Relaxed structures from a DFT study of the ligand transfer F* + Zn(C2H5)2 → C2H5* + ZnF(C2H5), which hands C2H5 to a top Al atom (originally bonded to 5 F) on amorphous AlF3

They can include metastable forms and reference structures, such as a clean host or a free molecule. Learned potentials proposed many of the starting structures, and made any amorphous part.

A slab (Al26C4F78H10Zn), relaxed in r2SCAN+rVV10 with the first 46 atoms held:
119
Lattice="11.8 0 0 0 11.8 0 0 0 27.5" pbc="T T F"
F 4.232 4.825 6
F 7.532 1.779 6.13
F 10.342 5.325 6.443
F 2.016 9.974 6.829
F 7.903 9.888 6.899
Al 4.697 4.267 7.444
F 6.122 3.341 7.53
Al 11.364 5.458 7.707
F 3.71 11.646 7.723
Al 7.35 1.844 7.753
F 1.009 4.67 7.779
F 11.747 7.155 7.963
F 8.115 0.281 8.149
F 3.412 3.431 8.271
Al 2.283 10.611 8.316
F 5.844 1.202 8.478
F 8.47 3.032 8.482
Al 7.776 10.323 8.475
F 5.192 5.487 8.572
F 8.336 5.902 8.649
F 10.634 9.55 8.709
F 6.002 10.549 8.81
F 1.229 0.101 8.916
F 10.462 4.67 9.047
F 7.917 8.578 9.028
F 1.334 9.37 9.172
Al 4.735 11.797 9.189
F 10.519 0.716 9.45
Al 11.653 8.364 9.37
F 3.644 1.397 9.634
Al 8.75 4.389 9.651
F 3.485 10.546 9.693
F 10.215 7.314 9.765
F 1.349 2.265 10.023
F 6.98 4.283 10.031
F 1.316 7.132 9.981
Al 8.42 7.184 9.966
Al 3.026 3.008 10.056
Al 0.193 0.911 10.196
F 8.186 10.702 10.195
F 4.612 3.821 10.345
F 2.213 4.594 10.252
F 6.625 6.798 10.317
F 7.722 1.379 10.414
Al 5.566 5.362 10.387
F 4.015 6.357 10.532
F 5.327 0.184 10.875
F 8.839 5.691 10.895
F 9.283 3.351 11.01
Al 2.309 6.212 11.13
F 11.475 8.994 11.122
F 0.523 11.394 11.339
Al 8.424 0.21 11.388
F 8.62 8.213 11.442
F 11.192 1.867 11.514
F 3.237 2.462 11.785
F 0.737 5.877 11.892
F 9.89 11.093 11.876
F 5.319 9.764 12.044
F 5.82 5.052 12.154
F 2.465 7.606 12.255
Al 11.389 10.184 12.441
F 3.069 5.137 12.473
F 7.11 11.573 12.494
F 3.438 11.675 12.537
F 8.933 1.44 12.614
Al 10.039 2.817 12.576
F 11.104 4.202 12.551
F 5.266 7.355 12.639
Al 5.288 11.479 12.594
F 10.21 6.666 12.775
F 7.609 6.558 12.895
F 1.345 1.74 13.034
F 1.1 9.507 13.129
Al 8.861 7.844 13.184
Al 3.151 1.522 13.309
F 4.978 1.289 13.419
Al 11.625 5.7 13.381
F 10.144 9.131 13.35
F 7.415 8.929 13.536
Al 6.058 6.064 13.643
Al 5.52 8.856 13.61
F 8.969 3.865 13.697
F 11.578 11.424 13.798
F 3.751 8.918 13.936
F 10.922 2.135 14.01
F 0.517 7.203 14.003
Al 2.075 8.201 13.976
F 1.211 4.718 14.143
F 3.224 3.117 14.225
Al 2.982 4.897 14.207
F 5.518 10.591 14.189
F 4.727 5.143 14.403
Al 0.515 1.071 14.48
F 2.831 6.617 14.547
F 2.383 0.693 14.714
F 7.118 5.141 14.739
F 10.681 5.284 14.823
F 8.902 6.99 14.822
F 5.874 7.513 14.814
Al 8.898 5.146 15.01
F 1.8 8.769 15.544
H 10.943 8.941 15.676
F 0.298 1.247 16.096
H 2.33 4.668 16.058
F 8.875 4.601 16.555
H 4.012 4.493 16.71
C 10.793 9.078 16.748
C 3.005 4.862 16.926
H 3.669 6.923 16.872
H 9.742 9.347 16.905
H 11.397 9.941 17.036
H 10.521 6.988 17.266
Zn 1.21 7.212 17.322
C 2.945 6.31 17.415
C 11.184 7.822 17.529
H 2.565 4.161 17.638
H 3.277 6.311 18.458
H 11.016 7.982 18.6

A slab (Al26C4F78H10Zn), relaxed in r2SCAN+rVV10 with the first 46 atoms held:
119
Lattice="11.8 0 0 0 11.8 0 0 0 27.5" pbc="T T F"
F 4.232 4.825 6
F 7.532 1.779 6.13
F 10.342 5.325 6.443
F 2.016 9.974 6.829
F 7.903 9.888 6.899
Al 4.697 4.267 7.444
F 6.122 3.341 7.53
Al 11.364 5.458 7.707
F 3.71 11.646 7.723
Al 7.35 1.844 7.753
F 1.009 4.67 7.779
F 11.747 7.155 7.963
F 8.115 0.281 8.149
F 3.412 3.431 8.271
Al 2.283 10.611 8.316
F 5.844 1.202 8.478
F 8.47 3.032 8.482
Al 7.776 10.323 8.475
F 5.192 5.487 8.572
F 8.336 5.902 8.649
F 10.634 9.55 8.709
F 6.002 10.549 8.81
F 1.229 0.101 8.916
F 10.462 4.67 9.047
F 7.917 8.578 9.028
F 1.334 9.37 9.172
Al 4.735 11.797 9.189
F 10.519 0.716 9.45
Al 11.653 8.364 9.37
F 3.644 1.397 9.634
Al 8.75 4.389 9.651
F 3.485 10.546 9.693
F 10.215 7.314 9.765
F 1.349 2.265 10.023
F 6.98 4.283 10.031
F 1.316 7.132 9.981
Al 8.42 7.184 9.966
Al 3.026 3.008 10.056
Al 0.193 0.911 10.196
F 8.186 10.702 10.195
F 4.612 3.821 10.345
F 2.213 4.594 10.252
F 6.625 6.798 10.317
F 7.722 1.379 10.414
Al 5.566 5.362 10.387
F 4.015 6.357 10.532
F 5.328 0.186 10.875
F 8.839 5.691 10.895
F 9.278 3.348 11.008
Al 2.31 6.212 11.131
F 11.475 8.995 11.129
F 0.519 11.394 11.343
Al 8.422 0.209 11.388
F 8.62 8.214 11.444
F 11.19 1.867 11.513
F 3.239 2.462 11.785
F 0.733 5.875 11.879
F 9.886 11.089 11.881
F 5.325 9.765 12.041
F 5.82 5.051 12.154
F 2.454 7.62 12.24
Al 11.385 10.185 12.448
F 11.095 4.204 12.539
F 3.068 5.136 12.473
F 7.11 11.574 12.495
F 3.438 11.676 12.534
F 8.933 1.438 12.615
Al 10.036 2.817 12.572
F 5.261 7.353 12.64
Al 5.288 11.48 12.593
F 10.206 6.667 12.773
F 7.604 6.558 12.898
F 1.344 1.744 13.03
Al 8.857 7.844 13.184
F 1.092 9.514 13.151
Al 3.15 1.523 13.308
F 4.978 1.289 13.42
Al 11.623 5.698 13.367
F 10.143 9.13 13.367
F 7.412 8.926 13.54
Al 6.051 6.06 13.645
Al 5.514 8.857 13.607
F 8.965 3.864 13.695
F 11.571 11.433 13.802
F 3.745 8.94 13.92
F 10.921 2.143 14.007
F 0.519 7.195 13.994
Al 2.078 8.204 13.972
F 1.208 4.72 14.123
F 3.217 3.114 14.229
Al 2.979 4.9 14.216
F 5.521 10.592 14.188
F 4.731 5.123 14.41
Al 0.515 1.081 14.477
F 2.863 6.632 14.493
F 2.377 0.69 14.709
F 7.119 5.143 14.743
F 10.682 5.282 14.815
F 8.902 6.987 14.823
F 5.864 7.513 14.815
Al 8.897 5.144 15.005
F 1.822 8.685 15.566
H 10.896 8.606 15.835
F 0.303 1.275 16.092
H 2.336 4.566 16.056
F 8.886 4.603 16.553
H 3.547 5.808 16.598
C 2.638 5.268 16.873
C 10.921 8.711 16.921
Zn 1.13 6.526 17.099
H 11.648 9.493 17.138
H 9.937 9.069 17.242
H 10.493 6.649 17.456
C 11.283 7.394 17.609
H 3.739 3.672 17.911
C 2.91 4.364 18.08
H 2.033 3.772 18.344
H 11.325 7.541 18.694
H 3.169 4.972 18.949

A slab (Al26C4F78H10Zn), relaxed in r2SCAN+rVV10 with the first 46 atoms held:
119
Lattice="11.8 0 0 0 11.8 0 0 0 27.5" pbc="T T F"
F 4.232 4.825 6
F 7.532 1.779 6.13
F 10.342 5.325 6.443
F 2.016 9.974 6.829
F 7.903 9.888 6.899
Al 4.697 4.267 7.444
F 6.122 3.341 7.53
Al 11.364 5.458 7.707
F 3.71 11.646 7.723
Al 7.35 1.844 7.753
F 1.009 4.67 7.779
F 11.747 7.155 7.963
F 8.115 0.281 8.149
F 3.412 3.431 8.271
Al 2.283 10.611 8.316
F 5.844 1.202 8.478
F 8.47 3.032 8.482
Al 7.776 10.323 8.475
F 5.192 5.487 8.572
F 8.336 5.902 8.649
F 10.634 9.55 8.709
F 6.002 10.549 8.81
F 1.229 0.101 8.916
F 10.462 4.67 9.047
F 7.917 8.578 9.028
F 1.334 9.37 9.172
Al 4.735 11.797 9.189
F 10.519 0.716 9.45
Al 11.653 8.364 9.37
F 3.644 1.397 9.634
Al 8.75 4.389 9.651
F 3.485 10.546 9.693
F 10.215 7.314 9.765
F 1.349 2.265 10.023
F 6.98 4.283 10.031
F 1.316 7.132 9.981
Al 8.42 7.184 9.966
Al 3.026 3.008 10.056
Al 0.193 0.911 10.196
F 8.186 10.702 10.195
F 4.612 3.821 10.345
F 2.213 4.594 10.252
F 6.625 6.798 10.317
F 7.722 1.379 10.414
Al 5.566 5.362 10.387
F 4.015 6.357 10.532
F 5.32 0.18 10.88
F 8.838 5.691 10.894
F 9.304 3.354 11.004
Al 2.307 6.219 11.121
F 11.458 8.989 11.114
F 0.517 11.39 11.334
Al 8.422 0.207 11.391
F 8.629 8.208 11.447
F 11.204 1.864 11.515
F 3.232 2.471 11.797
F 0.751 5.862 11.909
F 9.885 11.079 11.89
F 5.312 9.761 12.057
F 5.816 5.049 12.155
F 2.483 7.56 12.304
F 3.09 5.127 12.433
Al 11.395 10.173 12.442
F 7.105 11.571 12.493
F 8.941 1.44 12.601
Al 10.054 2.808 12.57
F 11.145 4.179 12.575
F 5.274 7.351 12.638
Al 5.284 11.48 12.605
F 3.433 11.678 12.55
F 10.214 6.64 12.791
F 7.616 6.552 12.895
F 1.346 1.75 13.053
F 1.107 9.479 13.08
Al 8.869 7.836 13.187
Al 3.149 1.525 13.326
F 4.97 1.299 13.419
Al 11.637 5.686 13.404
F 10.156 9.111 13.373
F 7.423 8.922 13.542
Al 6.062 6.064 13.64
Al 5.522 8.852 13.623
F 8.983 3.886 13.652
F 11.599 11.41 13.798
F 10.914 2.116 14.011
F 0.522 7.185 14.016
Al 2.062 8.203 14.024
F 3.764 8.871 13.967
Al 2.991 4.909 14.129
F 1.241 4.71 14.193
F 5.515 10.587 14.197
F 3.222 3.144 14.258
F 4.72 5.138 14.409
Al 0.515 1.061 14.494
H 7.197 2.233 14.594
F 2.386 0.711 14.735
F 7.117 5.105 14.708
F 2.811 6.57 14.658
F 10.683 5.258 14.843
F 8.9 6.963 14.83
F 5.895 7.494 14.813
Al 8.9 5.123 14.984
H 7.396 0.616 15.255
C 7.405 1.682 15.514
F 1.747 8.874 15.511
H 8.426 1.927 15.819
F 0.274 1.243 16.104
H 5.385 1.721 16.292
F 8.819 4.524 16.517
C 6.393 2.015 16.613
H 4.2 6.201 16.82
Zn 6.337 3.859 17.215
H 6.68 6.344 17.318
H 6.596 1.4 17.498
C 4.587 6.148 17.841
C 6.038 5.654 17.877
H 4.478 7.154 18.257
H 3.919 5.496 18.408
H 6.41 5.691 18.907

A slab (Al26C2F77H5), relaxed in r2SCAN+rVV10 with the first 46 atoms held:
110
Lattice="11.8 0 0 0 11.8 0 0 0 27.5" pbc="T T F"
F 4.232 4.825 6
F 7.532 1.779 6.13
F 10.342 5.325 6.443
F 2.016 9.974 6.829
F 7.903 9.888 6.899
Al 4.697 4.267 7.444
F 6.122 3.341 7.53
Al 11.364 5.458 7.707
F 3.71 11.646 7.723
Al 7.35 1.844 7.753
F 1.009 4.67 7.779
F 11.747 7.155 7.963
F 8.115 0.281 8.149
F 3.412 3.431 8.271
Al 2.283 10.611 8.316
F 5.844 1.202 8.478
F 8.47 3.032 8.482
Al 7.776 10.323 8.475
F 5.192 5.487 8.572
F 8.336 5.902 8.649
F 10.634 9.55 8.709
F 6.002 10.549 8.81
F 1.229 0.101 8.916
F 10.462 4.67 9.047
F 7.917 8.578 9.028
F 1.334 9.37 9.172
Al 4.735 11.797 9.189
F 10.519 0.716 9.45
Al 11.653 8.364 9.37
F 3.644 1.397 9.634
Al 8.75 4.389 9.651
F 3.485 10.546 9.693
F 10.215 7.314 9.765
F 1.349 2.265 10.023
F 6.98 4.283 10.031
F 1.316 7.132 9.981
Al 8.42 7.184 9.966
Al 3.026 3.008 10.056
Al 0.193 0.911 10.196
F 8.186 10.702 10.195
F 4.612 3.821 10.345
F 2.213 4.594 10.252
F 6.625 6.798 10.317
F 7.722 1.379 10.414
Al 5.566 5.362 10.387
F 4.015 6.357 10.532
F 5.319 0.177 10.881
F 8.839 5.69 10.892
F 9.295 3.352 11.007
Al 2.308 6.22 11.118
F 11.463 8.988 11.113
F 0.518 11.39 11.335
Al 8.425 0.207 11.39
F 8.629 8.206 11.448
F 11.197 1.862 11.517
F 3.238 2.468 11.796
F 0.757 5.856 11.904
F 9.886 11.081 11.889
F 5.31 9.754 12.056
F 5.817 5.042 12.155
F 2.488 7.558 12.305
F 3.099 5.128 12.424
Al 11.394 10.168 12.443
F 7.105 11.57 12.493
F 8.935 1.436 12.61
Al 10.043 2.816 12.579
F 11.137 4.181 12.567
F 5.275 7.339 12.646
Al 5.284 11.47 12.602
F 3.434 11.676 12.554
F 10.228 6.652 12.768
F 7.616 6.547 12.888
F 1.35 1.741 13.047
F 1.112 9.481 13.081
Al 8.874 7.819 13.19
Al 3.152 1.524 13.323
F 4.976 1.289 13.431
Al 11.632 5.69 13.392
F 10.158 9.113 13.37
F 7.421 8.916 13.54
Al 6.078 6.051 13.646
Al 5.529 8.841 13.621
F 8.983 3.854 13.685
F 11.601 11.406 13.801
F 10.92 2.113 14.012
F 0.532 7.185 14.007
Al 2.066 8.2 14.023
F 3.769 8.867 13.968
Al 2.995 4.911 14.116
F 1.25 4.706 14.179
F 5.519 10.582 14.196
F 3.227 3.143 14.251
F 4.719 5.139 14.412
Al 0.516 1.059 14.49
F 2.387 0.716 14.739
F 7.116 5.111 14.728
F 2.814 6.564 14.67
F 10.706 5.272 14.83
F 8.912 6.97 14.82
F 5.898 7.491 14.821
Al 8.91 5.089 15.085
F 1.754 8.87 15.513
F 0.268 1.237 16.102
H 7.22 3.043 16.823
H 9.702 3.629 16.932
C 8.928 4.406 16.89
C 7.609 3.853 17.444
H 6.836 4.623 17.485
H 9.304 5.196 17.552
H 7.727 3.457 18.454

A slab (Al26C4F78H10Zn), relaxed in r2SCAN+rVV10 with the first 46 atoms held:
119
Lattice="11.8 0 0 0 11.8 0 0 0 27.5" pbc="T T F"
F 4.232 4.825 6
F 7.532 1.779 6.13
F 10.342 5.325 6.443
F 2.016 9.974 6.829
F 7.903 9.888 6.899
Al 4.697 4.267 7.444
F 6.122 3.341 7.53
Al 11.364 5.458 7.707
F 3.71 11.646 7.723
Al 7.35 1.844 7.753
F 1.009 4.67 7.779
F 11.747 7.155 7.963
F 8.115 0.281 8.149
F 3.412 3.431 8.271
Al 2.283 10.611 8.316
F 5.844 1.202 8.478
F 8.47 3.032 8.482
Al 7.776 10.323 8.475
F 5.192 5.487 8.572
F 8.336 5.902 8.649
F 10.634 9.55 8.709
F 6.002 10.549 8.81
F 1.229 0.101 8.916
F 10.462 4.67 9.047
F 7.917 8.578 9.028
F 1.334 9.37 9.172
Al 4.735 11.797 9.189
F 10.519 0.716 9.45
Al 11.653 8.364 9.37
F 3.644 1.397 9.634
Al 8.75 4.389 9.651
F 3.485 10.546 9.693
F 10.215 7.314 9.765
F 1.349 2.265 10.023
F 6.98 4.283 10.031
F 1.316 7.132 9.981
Al 8.42 7.184 9.966
Al 3.026 3.008 10.056
Al 0.193 0.911 10.196
F 8.186 10.702 10.195
F 4.612 3.821 10.345
F 2.213 4.594 10.252
F 6.625 6.798 10.317
F 7.722 1.379 10.414
Al 5.566 5.362 10.387
F 4.015 6.357 10.532
F 5.328 0.191 10.874
F 8.839 5.692 10.896
F 9.271 3.344 11.007
Al 2.314 6.2 11.139
F 11.488 8.99 11.14
F 0.516 11.388 11.34
Al 8.422 0.212 11.386
F 8.627 8.223 11.44
F 11.185 1.865 11.514
F 3.236 2.458 11.778
F 0.722 5.9 11.868
F 9.879 11.082 11.872
F 5.323 9.778 12.039
F 5.821 5.061 12.144
F 2.452 7.66 12.201
Al 11.371 10.192 12.442
F 11.087 4.214 12.515
F 3.042 5.161 12.517
F 7.11 11.581 12.495
F 3.438 11.677 12.544
F 8.942 1.433 12.619
Al 10.031 2.827 12.575
F 5.243 7.37 12.642
Al 5.289 11.491 12.592
F 10.21 6.683 12.764
F 7.589 6.584 12.886
F 1.339 1.722 13.016
Al 8.855 7.844 13.181
F 1.09 9.543 13.188
Al 3.146 1.53 13.307
F 4.979 1.292 13.419
Al 11.618 5.7 13.351
F 10.148 9.137 13.377
F 7.413 8.945 13.531
Al 6.045 6.067 13.634
Al 5.522 8.871 13.599
F 8.977 3.858 13.705
F 11.547 11.441 13.786
Al 2.091 8.223 13.899
F 3.73 8.992 13.913
F 10.936 2.167 14.013
F 0.529 7.21 13.983
F 1.184 4.743 14.105
F 3.215 3.093 14.213
F 5.526 10.601 14.19
Al 2.971 4.881 14.311
F 4.739 5.142 14.386
Al 0.508 1.078 14.47
F 2.889 6.696 14.456
F 2.359 0.693 14.715
F 7.119 5.153 14.717
F 10.69 5.309 14.811
F 8.901 7.015 14.816
F 5.855 7.539 14.815
Al 8.896 5.128 15.075
F 1.852 8.553 15.587
F 0.236 1.16 16.088
F 2.742 4.965 16.061
Zn 1.745 6.629 16.631
H 10.593 7.527 16.773
C 8.883 4.555 16.922
H 9.101 3.479 16.956
H 6.732 4.345 17.257
H 9.736 5.022 17.427
H 11.551 8.866 17.39
C 11.151 7.883 17.641
C 7.594 4.848 17.701
H 7.366 5.917 17.712
C 0.455 6.91 18.047
H 0.057 5.929 18.313
H 10.433 8.015 18.456
H 7.66 4.522 18.742
H 1.008 7.278 18.915

A slab (Al26C4F78H10Zn), relaxed in r2SCAN+rVV10 with the first 46 atoms held:
119
Lattice="11.8 0 0 0 11.8 0 0 0 27.5" pbc="T T F"
F 4.232 4.825 6
F 7.532 1.779 6.13
F 10.342 5.325 6.443
F 2.016 9.974 6.829
F 7.903 9.888 6.899
Al 4.697 4.267 7.444
F 6.122 3.341 7.53
Al 11.364 5.458 7.707
F 3.71 11.646 7.723
Al 7.35 1.844 7.753
F 1.009 4.67 7.779
F 11.747 7.155 7.963
F 8.115 0.281 8.149
F 3.412 3.431 8.271
Al 2.283 10.611 8.316
F 5.844 1.202 8.478
F 8.47 3.032 8.482
Al 7.776 10.323 8.475
F 5.192 5.487 8.572
F 8.336 5.902 8.649
F 10.634 9.55 8.709
F 6.002 10.549 8.81
F 1.229 0.101 8.916
F 10.462 4.67 9.047
F 7.917 8.578 9.028
F 1.334 9.37 9.172
Al 4.735 11.797 9.189
F 10.519 0.716 9.45
Al 11.653 8.364 9.37
F 3.644 1.397 9.634
Al 8.75 4.389 9.651
F 3.485 10.546 9.693
F 10.215 7.314 9.765
F 1.349 2.265 10.023
F 6.98 4.283 10.031
F 1.316 7.132 9.981
Al 8.42 7.184 9.966
Al 3.026 3.008 10.056
Al 0.193 0.911 10.196
F 8.186 10.702 10.195
F 4.612 3.821 10.345
F 2.213 4.594 10.252
F 6.625 6.798 10.317
F 7.722 1.379 10.414
Al 5.566 5.362 10.387
F 4.015 6.357 10.532
F 5.327 0.191 10.875
F 8.838 5.691 10.896
F 9.272 3.344 11.004
Al 2.314 6.201 11.138
F 11.486 8.99 11.139
F 0.515 11.39 11.34
Al 8.422 0.211 11.386
F 8.625 8.221 11.442
F 11.186 1.866 11.514
F 3.236 2.458 11.778
F 0.722 5.897 11.866
F 9.879 11.083 11.872
F 5.327 9.778 12.039
F 5.821 5.06 12.146
F 2.452 7.658 12.201
Al 11.37 10.191 12.442
F 11.086 4.214 12.517
F 3.042 5.161 12.517
F 7.11 11.581 12.496
F 3.437 11.678 12.543
F 8.942 1.433 12.618
Al 10.03 2.826 12.572
F 5.246 7.37 12.641
Al 5.289 11.492 12.593
F 10.209 6.683 12.76
F 7.59 6.58 12.889
F 1.338 1.723 13.017
Al 8.855 7.841 13.184
F 1.092 9.546 13.182
Al 3.145 1.53 13.308
Al 11.617 5.703 13.348
F 4.979 1.293 13.418
F 10.148 9.136 13.376
F 7.415 8.942 13.535
Al 6.044 6.067 13.636
Al 5.521 8.871 13.599
F 8.971 3.86 13.695
F 11.546 11.441 13.788
Al 2.091 8.226 13.901
F 3.731 8.991 13.91
F 10.935 2.167 14.012
F 0.528 7.214 13.975
F 1.182 4.746 14.106
F 3.212 3.095 14.213
F 5.528 10.601 14.19
Al 2.969 4.883 14.309
F 4.737 5.143 14.39
Al 0.506 1.078 14.471
F 2.883 6.696 14.459
F 2.358 0.696 14.718
F 7.117 5.162 14.73
F 10.69 5.318 14.809
F 8.905 7.007 14.82
F 5.852 7.541 14.815
Al 8.898 5.116 15.072
F 1.846 8.566 15.58
F 0.237 1.165 16.09
F 2.73 4.964 16.063
H 7.531 2.75 16.635
Zn 1.695 6.592 16.615
C 8.906 4.434 16.883
H 9.812 3.829 17.011
H 6.759 4.206 17.238
C 7.674 3.613 17.291
H 11.197 6.784 17.43
H 9.033 5.272 17.58
H 0.338 9.14 17.679
C 0.344 6.976 17.943
H 7.756 3.231 18.311
C 0.401 8.402 18.479
H 0.43 6.234 18.738
H 1.325 8.596 19.025
H 11.372 8.588 19.168

A slab (Al26C2F77H5), relaxed in r2SCAN+rVV10 with the first 46 atoms held:
110
Lattice="11.8 0 0 0 11.8 0 0 0 27.5" pbc="T T F"
F 4.232 4.825 6
F 7.532 1.779 6.13
F 10.342 5.325 6.443
F 2.016 9.974 6.829
F 7.903 9.888 6.899
Al 4.697 4.267 7.444
F 6.122 3.341 7.53
Al 11.364 5.458 7.707
F 3.71 11.646 7.723
Al 7.35 1.844 7.753
F 1.009 4.67 7.779
F 11.747 7.155 7.963
F 8.115 0.281 8.149
F 3.412 3.431 8.271
Al 2.283 10.611 8.316
F 5.844 1.202 8.478
F 8.47 3.032 8.482
Al 7.776 10.323 8.475
F 5.192 5.487 8.572
F 8.336 5.902 8.649
F 10.634 9.55 8.709
F 6.002 10.549 8.81
F 1.229 0.101 8.916
F 10.462 4.67 9.047
F 7.917 8.578 9.028
F 1.334 9.37 9.172
Al 4.735 11.797 9.189
F 10.519 0.716 9.45
Al 11.653 8.364 9.37
F 3.644 1.397 9.634
Al 8.75 4.389 9.651
F 3.485 10.546 9.693
F 10.215 7.314 9.765
F 1.349 2.265 10.023
F 6.98 4.283 10.031
F 1.316 7.132 9.981
Al 8.42 7.184 9.966
Al 3.026 3.008 10.056
Al 0.193 0.911 10.196
F 8.186 10.702 10.195
F 4.612 3.821 10.345
F 2.213 4.594 10.252
F 6.625 6.798 10.317
F 7.722 1.379 10.414
Al 5.566 5.362 10.387
F 4.015 6.357 10.532
F 5.32 0.178 10.88
F 8.839 5.69 10.892
F 9.294 3.353 11.009
Al 2.308 6.22 11.118
F 11.463 8.988 11.113
F 0.518 11.39 11.335
Al 8.426 0.207 11.389
F 8.629 8.206 11.448
F 11.196 1.863 11.516
F 3.24 2.468 11.796
F 0.757 5.856 11.905
F 9.887 11.081 11.889
F 5.311 9.754 12.055
F 5.816 5.042 12.155
F 2.488 7.557 12.306
F 3.099 5.127 12.425
Al 11.395 10.168 12.443
F 7.106 11.57 12.494
F 8.936 1.435 12.611
Al 10.042 2.815 12.581
F 11.137 4.18 12.567
F 5.275 7.339 12.645
Al 5.286 11.47 12.601
F 3.436 11.676 12.551
F 10.228 6.651 12.77
F 7.616 6.548 12.888
F 1.352 1.74 13.045
F 1.112 9.48 13.081
Al 8.874 7.82 13.19
Al 3.154 1.523 13.322
F 4.978 1.289 13.429
Al 11.632 5.689 13.394
F 10.159 9.113 13.37
F 7.421 8.917 13.538
Al 6.078 6.051 13.645
Al 5.529 8.841 13.62
F 8.985 3.85 13.692
F 11.602 11.405 13.801
F 10.922 2.111 14.011
F 0.531 7.184 14.009
Al 2.066 8.199 14.023
F 3.769 8.866 13.969
Al 2.994 4.91 14.116
F 1.249 4.704 14.178
F 5.519 10.581 14.195
F 3.228 3.142 14.252
F 4.719 5.139 14.412
Al 0.519 1.058 14.487
F 2.392 0.713 14.735
F 7.117 5.109 14.723
F 2.813 6.564 14.671
F 10.705 5.268 14.832
F 8.912 6.973 14.82
F 5.899 7.491 14.82
Al 8.908 5.094 15.088
F 1.753 8.87 15.512
F 0.28 1.238 16.1
H 9.514 3.538 16.937
C 8.913 4.456 16.91
H 6.97 3.46 17.03
H 9.492 5.172 17.506
C 7.553 4.208 17.573
H 6.95 5.118 17.607
H 7.658 3.851 18.6
